First-principles data

According to r²SCAN, CsCl-type ScCd has an electron-phonon coupling constant λ of 0.245 and an electrons' mean free path at 300 K of 6.742 nm.

According to GGA-PBEsol, orthorhombic TiGeSi (space group Fdd2) has an electron-phonon coupling constant λ of 0.284 and an electrons' mean free path at 300 K of 11.38 nm.

At the r²SCAN level, rocksalt YSe shows an electron-phonon coupling constant λ of 1.066 and an electrons' mean free path at 300 K of 2.575 nm.

At the r²SCAN level, CsCl-type IrAl ((001) biaxial strain, ε∥ = -1.5%, ε⊥ = 0) (remark: doubtful) shows an electron-phonon coupling constant λ of 0.102.

According to r²SCAN, β-PdCu (under 10 GPa) has an electron-phonon coupling constant λ of 0.093 and an electrons' mean free path at 300 K of 36.58 nm.

At the GGA-PBEsol level, cubic NbH2 (space group Fm-3m) (lattice fixed to that of VH2) shows an electron-phonon coupling constant λ of 0.369 and an electrons' mean free path at 300 K of 12.25 nm.

At the GGA-PBEsol level, V (space group Im-3m) (+0.5% uniaxial strain along [001]) (remark: doubtful) shows an electron-phonon coupling constant λ of 1.552. In the lab, unstrained V (bcc, Im-3m) shows an electron–phonon coupling constant of 0.6.

According to r²SCAN, B2 TiRu (space group Pm-3m) has an electron-phonon coupling constant λ of 0.128 and an electrons' mean free path at 300 K of 37.05 nm.

According to GGA-PBEsol, L12 LuAl3 has an electron-phonon coupling constant λ of 0.250 and an electrons' mean free path at 300 K of 18.63 nm.

At the r²SCAN level, CsCl-type RhMg (space group Pm-3m) shows an electron-phonon coupling constant λ of 0.185 and an electrons' mean free path at 300 K of 18.40 nm.

According to r²SCAN, cubic ZrLi (space group Pm-3m) has an electron-phonon coupling constant λ of 0.639 and an electrons' mean free path at 300 K of 2.806 nm.

At the GGA-PBEsol level, B2 RhAl (under 1.5 GPa) shows an electron-phonon coupling constant λ of 0.115 and an electrons' mean free path at 300 K of 57.30 nm.

According to GGA-PBEsol, body-centered cubic Na has an electron-phonon coupling constant λ of 0.181 and an electrons' mean free path at 300 K of 39.11 nm. Experiment gives it an electron–phonon coupling constant of 0.16 (recommended thermodynamic lambda).

At the GGA-PBEsol level, L12 LaPd3 (space group Pm-3m) shows an electron-phonon coupling constant λ of 0.118 and an electrons' mean free path at 300 K of 26.48 nm.

At the GGA-PBEsol level, ScH2 (space group Fm-3m) (on the lattice of TiH2) shows an electron-phonon coupling constant λ of 0.234 and an electrons' mean free path at 300 K of 23.77 nm.

According to r²SCAN, B2 WMo (space group Pm-3m) has an electron-phonon coupling constant λ of 0.344 and an electrons' mean free path at 300 K of 14.58 nm.

According to r²SCAN, body-centered cubic Mo has an electron-phonon coupling constant λ of 0.419 and an electrons' mean free path at 300 K of 13.29 nm. Experimentally, Mo (Im-3m) has an electron–phonon coupling constant of 0.41 (bcc, by McMillan's formula, from McMillan equation with mu* = 0.13).

At the GGA-PBEsol level, δ-HfN (under 4.5 GPa) (remark: doubtful) shows an electron-phonon coupling constant λ of 0.698.

According to GGA-PBEsol, fcc Pd (under 15 GPa) has an electron-phonon coupling constant λ of 0.308 and an electrons' mean free path at 300 K of 9.069 nm.

At the r²SCAN level, Ti3AlB (space group Pm-3m) (on the lattice of Ti3AlC) shows an electron-phonon coupling constant λ of 0.374 and an electrons' mean free path at 300 K of 3.676 nm.

According to GGA-PBEsol, face-centered cubic Pt (under 5 GPa) has an electron-phonon coupling constant λ of 0.516 and an electrons' mean free path at 300 K of 6.287 nm. In experiments on Pt (Fm-3m) at ambient pressure, the electron–phonon coupling constant is 0.6 (empirical, from tunnelling, Tc and specific heat).

At the r²SCAN level, cubic Laves phase SrPt2 shows an electron-phonon coupling constant λ of 0.537 and an electrons' mean free path at 300 K of 5.796 nm.

According to r²SCAN, hexagonal CdPd (space group P-6m2) (remark: doubtful) has an electron-phonon coupling constant λ of 0.234.

At the GGA-PBEsol level, rocksalt ScAs shows an electron-phonon coupling constant λ of 0.118 and an electrons' mean free path at 300 K of 27.73 nm.